Formula & Case & Theory & Remark & Result \\
\hline
Si vacancy with added 4 H near the interface of SiO2 on the polar faces of 4H-SiC & 0.7 Å into the 4H-SiC from interface 1, the Si face, (0001), of 4H-SiC against SiO2 & HISS & one site in one model; the defect moves or rebonds away from this site; includes a wider rearrangement of the stack; not checked against measurements & energy released on binding 4 free H atoms at constant charge 0 16.14 eV; binding energy (positive if bound) relative to 4 free H atoms (Fermi level at the VBM of 4H-SiC) 12.07 eV; binding energy (positive if bound) relative to 4 free H atoms (Fermi level at mid-gap of 4H-SiC) 15.29 eV \\
Si vacancy containing 4 H atoms close to the interface between Si3N4 and the underlying Si(001) & 1.2 Å into the Si from interface 1 & HISS & one site in one model; includes a wider rearrangement of the stack; its rebonding leaves an atom further out short of a bond; not checked against measurements & energy released on binding 4 free H atoms at constant charge 0 11.94 eV; binding energy relative to 4 atomic H (positive if bound), E_F = 0 at the Si VBM 11.94 eV \\